Simulation summary

r²SCAN with spin–orbit coupling run on C7H2N4O4 [P21/c] finished: SOC-induced valence-band spin splitting = 0.00 meV, spin-splitting parameter α of the valence band = 0.00 eV Å, conduction band spin-splitting energy = 0.00 meV, conduction band spin splitting parameter α_c = 0.00 eV Å
r²SCAN+rVV10 run on TlOsOCl4 [C2/m] finished: density of states effective mass of holes = 1.1 m0, VB effective density of states at 300 K = 3e+19 per cm³, ΔE to next VB (same spin) = 0.06 eV
r2SCAN run on Mg5Au2Bi2 [Cmce] finished: unscreened Drude ħω_p = 3.53 eV, unscreened plasma energy (minimum over polarisation directions) = 3.33 eV, lowest bulk plasmon energy = 11.48 eV, plasmonic FOM (−Re ε/Im ε) at 633 nm = 0.38, solar absorptance at zero transmittance = 32 %, visible light transmittance of a 10 nm film = 16 %
r2SCAN run on TiCo3Ga2 [P4/mmm] finished: Ti 3d contribution to N(E_F) in states per eV per Ti atom = 0.27, Co 3d contribution to N(E_F) in states per eV per Co atom = 0.33, Ga 4s contribution to N(E_F) in states per eV per Ga atom = 0.023, Ga 4p contribution to N(E_F) in states per eV per Ga atom = 0.13
r²SCAN+rVV10 run on SrAuNpTe3 [Cmcm] finished: volume = 31.1 A^3/atom
r2SCAN run on SrGa2Al2 [I4/mmm] finished: ⟨V_Bader⟩(Sr) = 19.1 Å³, ⟨V_Bader⟩(Ga) = 28.6 Å³, ⟨V_Bader⟩(Al) = 14.1 Å³
r²SCAN+rVV10 run on K2CuTaS4 [Fddd] finished: shear elastic modulus = 11.9 GPa, modulus of elasticity in tension = 30.8 GPa, lateral contraction ratio ν = 0.29, ρ = 3.65 g/cc, K = 22.7 GPa, elastic anisotropy index Aᵁ = 1.9
r2SCAN run on Ca5Zn2Sn5 [Immm] finished: R at λ = 450 nm = 56 %, R at λ = 550 nm = 53 %, R at λ = 633 nm = 53 %, R at λ = 650 nm = 53 %
r2SCAN run on V2Co4Ni3 [C2/m] finished: density of electronic states at ε_F = 0.96 per eV per atom
r2SCAN run on Y3PdPt2 [Cmmm] finished: optical absorption per unit volume of a small spherical particle in water between 400 and 700 nm = 31 μm²/μm³, optical absorption per unit volume of a small spherical particle in water between 700 and 1350 nm = 8.1 μm²/μm³
r²SCAN+U shifted to the HSE06 gap run on Li2FeF4 [P21/c] finished: photon energy at which the direct absorption coefficient reaches 1 μm⁻¹ = 6.17 eV, computed absorption onset relative to the band gap = 1.85 eV, photon energy at which the direct absorption coefficient reaches 10 μm⁻¹ = 7.18 eV, absorption coefficient at 589 nm from direct transitions = 0.00 per μm, ideal PCE at 0.5 μm absorber thickness (direct transitions only) = 0.0 %
r²SCAN+rVV10 run on Cs3Hg2Br5Cl2 [I4/mmm] finished: computed energy band gap = 0.22 eV
r2SCAN run on Pt2Ga2Al [P-3m1] (remark: metallic, and in good metals electrons carry most of the heat) finished: electron thermal conductivity k_e at 300 K (WF law) = 82 W/mK, ratio of bulk modulus to shear modulus = 2.70, longitudinal wave velocity = 4.60 km s⁻¹, shear wave velocity = 2.29 km s⁻¹, average elastic wave velocity v_m = 2.57 km s⁻¹, Debye temperature T_D = 303 K, lower limit of lattice thermal conductivity = 0.80 W/mK
r²SCAN+rVV10 run on BaSrAs [P21/m] finished: density of electronic states at ε_F = 0.32 per eV per atom
r2SCAN run on Zr3CdH [Pm-3m] finished: unscreened Drude ħω_p = 3.42 eV, lowest bulk plasmon energy = 13.75 eV, plasmonic FOM (−Re ε/Im ε) at 633 nm = 0.60, solar absorptance at zero transmittance = 39 %, visible light transmittance of a 10 nm film = 32 %, average interband ε₂ between 800 and 2500 nm = 49
r²SCAN+rVV10 run on YScTe2 [Imm2] finished: first-neighbor distance r(Sc–Te) = 2.99 angstrom, first-neighbor distance r(Y–Te) = 3.08 angstrom